Compound & Symmetry & Method & Result \\
\hline
monoclinic AgCrP$_2$Se$_6$ & C2, #5 & LDA & net magnetization 0.30 μB/atom \\
hexagonal tungsten trisulphide (WS$_3$) & P6/mmm, #191 & PBE+D3(BJ) & formation energy per atom -0.09 eV/atom \\